Computed values

[PBEsol on HSE06 geometries] monoclinic gallia, gallium-site vacancy next to the hydrogen interstitial, charge -1, spin 1/2, on the Ga site with 4 O at a mean 1.84 Å, about Cs symmetry, nucleus: Ga with 6 O at 1.92 to 2.09 Å, 1.98 Å from the atom with the most spin, mean of 2 alike (remark: the isotropic part lacks core polarization): ⁶⁹Ga isotropic hyperfine coupling = -91.6 MHz, anisotropic part (A∥ − a_iso)/2 of the ⁶⁹Ga hyperfine interaction = -0.43 MHz
[r2SCAN on HSE06 geometries] hexagonal gallium(III) nitride, copper replacing gallium, charge -1, spin 1/2, about Cs symmetry, nucleus: Ga with 4 N at 1.92 to 1.96 Å, 3.17 Å from the atom with the most spin, mean of 3 alike (remark: the isotropic part lacks core polarization; in a test radical the isotropic part was over 25% off the all-electron value): ⁶⁹Ga isotropic hyperfine coupling = 14.1 MHz, anisotropic part (A∥ − a_iso)/2 of the ⁶⁹Ga hyperfine interaction = 2.89 MHz
[PBEsol on HSE06 geometries] indium gallium zinc oxide (space group P2/m), sulfur replacing oxygen, Ga and Zn ordered in rows, charge +1, spin 1/2, on the O site with 2 Ga and 2 Zn at a mean 2.03 Å, about Cs symmetry, nucleus: Ga with 3 O at 1.82 to 1.89 Å and 1 S at 2.25 Å, 2.25 Å from the atom with the most spin, mean of 2 alike (remark: this charge is never the stable one; the isotropic part lacks core polarization): ⁶⁹Ga isotropic hyperfine coupling = -28.8 MHz, anisotropic part (A∥ − a_iso)/2 of the ⁶⁹Ga hyperfine interaction = -0.78 MHz